DFT results

We ran r2SCAN+rVV10 on the reaction Ge-Se + H2O → Ge-OH + H-Se of one molecule with one Ge-Se bond in amorphous GeSe (at one 2.52 Å bond picked for a low transition state, with the attacked Ge bonded to 3 Se, and the leaving Se to 2 Ge at an angle of 89° to the bond, with the molecule beside it, before it reacts) (remark: a learned potential made the glass) and found that its Ge(attacked)–Se(leaving) distance is 2.52 Å, its distance from the molecule-derived O to the attacked Ge site is 3.98 Å, its d(O_molecule–H_transferred) is 0.98 Å and its distance between the leaving Se and the transferred H is 3.79 Å.